Formula	Symmetry	System	Theory	Remark	Binding energy of interstitial He to the vacancy (positive if they attract, without zero-point energy) [eV]	Binding energy of interstitial He to the vacancy (positive if they attract, with zero-point energy from r2SCAN) [eV]
TaN (tantalum mononitride)	P-6m2	He at a vacancy trap on the N sublattice, He adjacent to 2 N and 4 Ta	PBEsol on rescaled r2SCAN geometries	not checked against measurements	1.56	1.64